Computed values

With HSE06+BSE, we obtain for GeI4 (C2/c) a binding energy of the lowest zero-momentum exciton of 1.370 eV and a spectral position of the lowest-energy bright exciton of 2.118 eV.

Calculations on ZrPd3Te2Se6 (P1) with r²SCAN yield a density of states N(E) averaged over approximately E_F ± 0.4 eV of 0.324 states/eV per atom.

Calculations on delafossite LaCuO2 (R-3m) (-3% biaxial strain in the (11-20) plane) with GGA-PBEsol yield a calculated VBM–CBM gap of 2.06 eV.

Calculations on NaLiWO4 (I-4) with GW (G0W0 from HSE06) yield a calculated VBM–CBM gap of 7.86 eV.